Computed values

fluorine-passivated wurtzite ZnO(10-10) with 11.9 fluorine atoms per nm², ligand transfer F* + GaCl3 → Cl* + GaFCl2, which hands Cl to a top Zn atom (originally bonded to 4 F and 1 O), 1.34 nm^2 surface supercell by ωB97M-V//r2SCAN+rVV10 (remark: r2SCAN+rVV10 missed its lab check on barriers; a higher saddle may lie on the way; a lower path may exist; a surface atom is also pulled from its site; the barrier may be largely the molecule's release from another site; the surface is metastable, as it has a lower form) -> activation barrier (from the adsorbed state) 0.80 eV, transition-state energy (relative to the separated reactants) -0.44 eV, reverse barrier (from the adsorbed products) 0.93 eV
Al-doped m-ZrO2 (P21/c), 18.8 cat% Al, with 4.69% compensating O vacancies, zero stress, one Zr26Al6O61 special quasirandom structure (SQS) by r2SCAN+rVV10 -> mean Born effective charge of Al 3.25 e, mean Born effective charge of Zr 5.16 e, mean Born effective charge of O -2.52 e